Computed values

We ran r2SCAN on UPdGe in Pnma and found that its quadrupole coupling size (Ge) is 18.0 MHz and its highest NQR line (Ge) is 2.98 MHz.